First-principles data

monoclinic InSe | HSE06 with spin–orbit coupling | undoped Seebeck coefficient (900 K) -206 μV/K
BiO6PdSb [P312] | r2SCAN with spin–orbit coupling (remark: The undoped crystal's own electrons and holes change the coefficient by 10 μV/K or more up to 10¹⁹ per cm³ at 900 K, and the second set's often at heavier doping and lower temperature too. Those values hang on the gap, and on giving electrons and holes the same relaxation time. r2SCAN usually makes a gap too narrow. HSE06 gives these bands a gap of 1.62 eV) | undoped Seebeck coefficient (600 K) -434 μV/K | undoped Seebeck coefficient (900 K) -299 μV/K
As2PtSi3 [P1] | r2SCAN with spin–orbit coupling (remark: The undoped crystal's own electrons and holes change the coefficient by 10 μV/K or more up to 10¹⁸ per cm³ at 600 K and up to 10¹⁹ at 900 K, and the second set's often at heavier doping and lower temperature too. Those values, of which some even have their sign reversed, hang on the gap, and on giving electrons and holes the same relaxation time. r2SCAN usually makes a gap too narrow. HSE06 gives these bands a gap of 0.76 eV) | undoped Seebeck coefficient (300 K) -167 μV/K | undoped Seebeck coefficient (600 K) -139 μV/K | undoped Seebeck coefficient (900 K) -133 μV/K
Ag2S2SnTe [Cmc21] | r2SCAN with spin–orbit coupling (remark: The undoped crystal's own electrons and holes change the coefficient by 10 μV/K or more up to 10¹⁸ per cm³ at 600 K and up to 10¹⁹ at 900 K, and the second set's often at heavier doping and lower temperature too. Those values, of which some even have their sign reversed, hang on the gap, and on giving electrons and holes the same relaxation time. r2SCAN usually makes a gap too narrow. HSE06 gives these bands a gap of 1.06 eV) | undoped Seebeck coefficient (a, 300 K) -777 μV/K | undoped Seebeck coefficient (a, 600 K) -390 μV/K | undoped Seebeck coefficient (a, 900 K) -266 μV/K | undoped Seebeck coefficient (b, 300 K) -597 μV/K | undoped Seebeck coefficient (b, 600 K) -290 μV/K | undoped Seebeck coefficient (b, 900 K) -194 μV/K